Q: What does PET-OMat-S (machine-learned potential) give for RuCuAl2 (space group P4/mmm, no. 123)?
A: The lowest optical phonon at the zone centre (negative if imaginary) is 141.2 cm⁻¹.

Q: What does PET-OMat-S (machine-learned potential) give for HgZnS2 (space group P3m1, no. 156)?
A: The lowest optical phonon at the zone centre (negative if imaginary) is 21.93 cm⁻¹.